First-principles data

Calculations on Vac(Si) (q = 0) (site 2 of 2) in Ge₃Si₂C₃ (P3m1) (32-atom cell) with PBE+D3(BJ) yield a N(E) within ~0.4 eV of EF of 0.142 states/eV per atom.
Calculations on a neutral C vacancy (next to 1 B) in Nb6BC3 (C2) (30-atom cell) with PBEsol yield a N(E) within ~0.4 eV of EF of 0.401 states/eV per atom.
With r²SCAN, we obtain for WSnS₄ (Imma) a N(E) within ~0.4 eV of EF of 0.357 states/eV per atom.
With PBE, we obtain for Ga(Al) (6-fold site) in delta-Pd₂Al₃ (P3̄m1) (1 in 18) a N(E) within ~0.4 eV of EF of 0.246 states/eV per atom.
With PW91, we obtain for fluorite-type lutetium dihydride a N(E) within ~0.4 eV of EF of 0.195 states/eV per atom.
With r²SCAN+D3(BJ), we obtain for Si(C) (q = 0) in Si₂CGe (P3m1) (36-atom cell) a N(E) within ~0.4 eV of EF of 0.217 states/eV per atom.
With PBE, we obtain for Ga(Si) (8-fold site) in C49 titanium disilicide (under +1.5% of biaxial strain in the (010) plane, 12.5% Ga) a N(E) within ~0.4 eV of EF of 0.300 states/eV per atom.
With PBE, we obtain for a neutral Pt vacancy in MnPt2Ni9 (P2/m) (24-atom cell) a N(E) within ~0.4 eV of EF of 1.335 states/eV per atom, a near-EF spin polarization of -41.01 %, a net magnetic moment of the simulation cell (spin only) of 19.14 μB and a maximum site-projected spin moment of 3.298 μB.
Calculations on SrCa₂Cu₃O₆ (P2/m) with PBE+D3 yield a N(E) within ~0.4 eV of EF of 0.190 states/eV per atom.
With AM05, we obtain for Zn(Ga) in Fe₆Ga₂C (P4/mmm) (25% Zn) a N(E) within ~0.4 eV of EF of 0.853 states/eV per atom, a near-EF spin polarization of -44.60 %, a net magnetic moment of the simulation cell (spin only) of 21 μB and a maximum site-projected spin moment of 1.984 μB.
With PBEsol, we obtain for NbReSi (P31m) a N(E) within ~0.4 eV of EF of 0.586 states/eV per atom.
Calculations on substitutional vanadium on the W site in delta-tungsten mononitride (P6̄m2) (1 in 18) with PBE yield a N(E) within ~0.4 eV of EF of 0.530 states/eV per atom.
With LDA, we obtain for Ga(Al) (next to 4 Cu and 4 Ir) in IrCoCuAl₃ (P4mm) (1 in 12) a N(E) within ~0.4 eV of EF of 0.331 states/eV per atom, a net magnetic moment of the simulation cell (spin only) of 0.003 μB and a maximum site-projected spin moment of 0.001 μB.
Calculations on PbGe₂ (P6̄m2) with PBE yield a N(E) within ~0.4 eV of EF of 0.246 states/eV per atom.
Calculations on Vac(Mo) (q = 0) (site 2 of 2) in MoN (molybdenum mononitride) (P6₃/mmc) (32-atom cell) with revPBE yield a N(E) within ~0.4 eV of EF of 0.403 states/eV per atom.
Calculations on a neutral C interstitial in LaFeSi (P4/nmm) (24-atom cell) with PBE yield a N(E) within ~0.4 eV of EF of 0.876 states/eV per atom.
Calculations on Au₃CuSn₄ (P2/m) with PBEsol yield a N(E) within ~0.4 eV of EF of 0.347 states/eV per atom, a Hill-averaged shear modulus GH of 24.78 GPa, an E_Hill of 68.07 GPa and a ν (Hill average) of 0.373.
Calculations on As(Se) (next to 3 Sn) in TaSnSe₄ (P3̄m1) (1 in 16) with LDA yield a N(E) within ~0.4 eV of EF of 0.396 states/eV per atom.
With PBE, we obtain for In substituting for Sn in Rh2Sn (Pnma) (25% In) a N(E) within ~0.4 eV of EF of 0.737 states/eV per atom.
With rev-vdW-DF2, we obtain for Hf substituting for Zr in C15 ZrV2 (Fd-3m) (1 in 8) a N(E) within ~0.4 eV of EF of 1.619 states/eV per atom.
Calculations on P(C) (next to 2 Hf and 4 Ta) in HfTa₃C₄ (Pm3̄m) (1 in 16) with r²SCAN yield a N(E) within ~0.4 eV of EF of 0.299 states/eV per atom.
With PBE, we obtain for a neutral C interstitial in IrPtSi2 (P21/m) (32-atom cell) a N(E) within ~0.4 eV of EF of 0.197 states/eV per atom.
With LDA, we obtain for Nb2W2S5Se3 (P3m1) a N(E) within ~0.4 eV of EF of 0.372 states/eV per atom.
With PBEsol, we obtain for Hf(Y) in TbYFe₄ (F4̄3m) (1 in 4) (remark: doubtful) a N(E) within ~0.4 eV of EF of 1.893 states/eV per atom and a near-EF spin polarization of -55.68 %.